We ran r2SCAN shifted to the HSE06 gap on Ti3Pt4As4 (I-42m) and found that its refractive index extrapolated to infinite wavelength is 3.98, its optical dielectric constant is 15.8, its refractive index at a wavelength of 589 nm is 5.30, its long-wavelength birefringence is 0.082, its birefringence value (Δn) at λ = 589 nm is 0.149 and its lowest photon energy with direct absorption coefficient α_dir ≥ 1 μm⁻¹ is 1.82 eV.
We ran r²SCAN on Ti2Pd2InAl (P-6m2) and found that its modulus of the indium nuclear quadrupole coupling e²Qq/h is 247 MHz, its highest In NQR frequency is 41.2 MHz, its principal EFG component V_zz at the Al site is 2.55 ×10²¹ V/m², its quadrupole asymmetry parameter for aluminum is 0.01, its modulus of the aluminum nuclear quadrupole coupling e²Qq/h is 9.05 MHz and its highest Al NQR frequency is 2.71 MHz.
When YScF6 (Fm-3m) is calculated with r²SCAN, the K/G is 2.44, the longitudinal speed of sound is 6.94 km s⁻¹, the shear wave velocity is 3.57 km s⁻¹, the average sound speed v_avg is 4.00 km s⁻¹, the Debye temperature T_D is 451 K and the κ_L,min is 1.1 W m⁻¹ K⁻¹.
We ran r²SCAN on Ag6HgF12 (R-3) and found that its Ag 4d electron count per atom (filled states) is 9.5, its centroid of the occupied Ag 4d PDOS (E_F = 0) is -2.28 eV, its Hg 5d electron count per atom (filled states) is 9.9, its centroid of the occupied Hg 5d PDOS (E_F = 0) is -4.80 eV, its F 2p electron count per atom (filled states) is 5.7 and its centroid of the occupied F 2p PDOS (E_F = 0) is -3.94 eV.
We ran r²SCAN on ScHfCo4 (F-43m) and found that its bare plasma frequency ω_pl is 3.67 eV, its Fermi-surface rms average of v_F is 2.65 ×10⁵ m/s, its ρλ is 11.6 ×10⁻¹⁶ Ω m² and its current spin polarisation P is 38 %.
When Y2Zr3Zn2 (R3m) is calculated with r²SCAN, the average interband dielectric loss factor ε″ over the 800–2500 nm band is 45.
We ran r²SCAN on Sc6Ru5Rh (Immm) and found that its bulk resistivity times mean free path along the axis where the product is largest is 10.0 ×10⁻¹⁶ Ω m².
When La4In3Ga (Pmm2) is calculated with r²SCAN, the nearest-neighbour In–Ga distance is 2.83 Å, the nearest-neighbour spacing d(In–In) is 2.93 Å, the nearest-neighbour La–Ga distance is 3.29 Å and the nearest-neighbour La–In distance is 3.36 Å.